compound; system; method; remark; result
(0001)-oriented α-Al₂O₃ with its surface hydroxylated to 15.3 bridging OH per nm²; "C atom (in C3H7AlO; bonded to 3 H and C; one of 2 alike) of the adsorbed product of the step O-H* + O-AlMe(OiPr)* → (O)2Al(OiPr)* + CH4 (earlier: AlMe2(OiPr) monomer binds at O-H and loses Me as CH4), coverage 0.73 per nm²"; r2SCAN+rVV10; the product may have lower forms; "smallest bond length d(C–H) 1.09 Å; max. C-H bond distance 1.10 Å; Δz above the uppermost heavy atom of the adsorbate-free surface 3.5 Å"
aqueous cleavage of the Zn-O bond of Zn(OH)(H2O)2-OZn(OH)(H2O)2 (a cluster model of an oxide of In, Ga, Zn or Sn, such as IGZO or ITO) by two HF; 3 further explicit waters, etchant at 1 mol/L, its parts already together, a path on which the metal first binds the new group; ωB97M-V/C-PCM//B3LYP-D4; "this method missed its lab check; in ωB97M-V/SMD it lies below a neighboring minimum, so is no barrier from that side; includes the metal's uptake of water; the metal may hold too few waters; forms with a further bridge, which can be much lower, were left out"; G(TS4) − G(separated reactants) for Zn-O cleavage at 25 °C -51.8 kJ mol⁻¹
Y-substituted m-phase Hf₀.₂₅Zr₀.₇₅O₂ (P21/c) with an Y cation fraction of 6.25% and a compensating O-vacancy fraction of 1.56%; stress-free, one quasi-random Zr23Hf7Y2O63 cell; r2SCAN+rVV10; -; "ε_r^S (static, mean) 18.7; lowest principal clamped static permittivity ε^S 15.9; ε_2^S (static, ε_1^S ≤ ε_2^S ≤ ε_3^S, principal values) 19.3; largest principal static dielectric constant at fixed strain 20.9"
one Bi adatom at the A step of Ir(111), the step with a square microfacet; -; r2SCAN+rVV10; this method missed its lab check on barriers; "upper-terrace diffusion barrier (hopping) 0.290 eV; migration barrier along the step bottom, by hopping 0.603 eV; E_hop for descent over the step (from the upper edge) 0.192 eV; ES barrier for descent by hopping, E_saddle(step) − E_saddle(terrace) -0.073 eV"
fluorinated (111)-oriented bixbyite Y₂O₃ surface with 3.1 μ-F per nm²; "Mo atom (in ClMoO2; bonded to 2 O and Cl, and to O of the surface) of reacted MoO2Cl2 (split into ClMoO2 (on O and Y) and Cl (on Y)), coverage 0.52 per nm²"; r2SCAN ΔSCF on r2SCAN+rVV10 geometries; "not checked against measurements; other products may be lower; less sure, as electrons probably drifted into a level that the hole pulls down; less sure for a transition metal in a compound"; "Mo 3d5/2 binding energy shift with respect to Mo bound to 2 O and 2 Cl atoms in gaseous MoO₂Cl₂ -2.28 eV; final-state term of ΔE_B(Mo 3d5/2) relative to Mo coordinated to 2 O and 2 Cl in gaseous MoO₂Cl₂ -1.63 eV"
m-HfO₂; O-site S next to Hf-site Sr, charge +1, spin 1/2, on the O site with 3 Hf at a mean 2.08 Å, about C1 symmetry, nucleus: O with 3 Hf at 2.04 to 2.13 Å, 2.55 Å from the atom with the most spin; r2SCAN on HSE06 geometries; "this charge is never the stable one; in a test radical the isotropic part was over 25% off the all-electron value"; "isotropic hyperfine parameter a for ¹⁷O -20.8 MHz; anisotropic ¹⁷O hyperfine coupling constant b (A∥ = a + 2b) -9.72 MHz"
O dangling bond (backed by one Si) with added OH near the interface of SiO2 on Si(001) (model 2); 3.8 Å into the amorphous SiO2 from interface 2; r2SCAN; "one site in one model; its depth differs with its charge; the site was built around H, so may be tight; a lower structure may be missing; not checked against measurements"; "E_b (positive = bound) vs. free OH radical, E_F = E_VBM of Si 1.46 eV; OH-radical binding energy, positive if bound, Fermi level at the gap center of Si 1.08 eV; binding energy (positive if bound) relative to a free OH radical, Fermi level at the CBM of Si 0.70 eV"
cyclo[C(O)CHCH₂CHCHCHCHCH](ads) + O(ads) → cyclo[C(O)CCH₂CHCHCHCHCH](ads) + OH(ads) on Rh(100); -; harmonic transition-state theory on optB88-vdW//rev-vdW-DF2; the same calculation in rev-vdW-DF2 missed its lab check on barriers; "200 °C forward rate constant per site at unit coverages, log10(k/s⁻¹) 2.7; 300 °C forward rate constant per site at unit coverages, log10(k/s⁻¹) 4.4; 400 °C forward rate constant per site at unit coverages, log10(k/s⁻¹) 5.6; log10 of the reverse rate constant in s⁻¹ at 300 °C, per site at unit coverages 8.8"